* tetragonal Mg2AuAg in P4/mmm: PET-OMAD-S (machine-learned potential) (remark: without LO-TO splitting) highest phonon wavenumber at q = 0 (without LO–TO splitting) 262 1/cm
* cubic NaBaHgBi in F-43m: HSEsol calculated energy gap 1.03 eV
* trigonal SrMgAg2In2 in P-3m1, sheared by +4.5% between the [1-100] and [0001] axes: GGA-PBEsol (remark: without LO-TO splitting) highest phonon wavenumber at q = 0 (without LO–TO splitting) 199 1/cm
* orthorhombic GeSe in Pmmn: HISS calculated energy gap 0.71 eV; vs experimental value: GeSe (orthorhombic): band gap = 1.2 eV (approximate value)
* orthorhombic Ca3Pd2 in Immm: GGA-PBEsol electron-phonon resistivity at 300 K 15.7 μΩ-cm
* orthorhombic AgAlTe2 in Pmn21, biaxially strained by +1.6% in the (100) plane, cell otherwise fixed: GGA-PBEsol (remark: without LO-TO splitting) highest phonon wavenumber at q = 0 (without LO–TO splitting) 338 1/cm
* monoclinic SrW2O6 in C2/m: HSE formation enthalpy -2.38 eV per atom
* trigonal SnWS2Te2 in P3m1: r2SCAN+rVV10+SOC (remark: doubtful) DOS near E_F (about ±0.2 eV) 0.353 states/eV per atom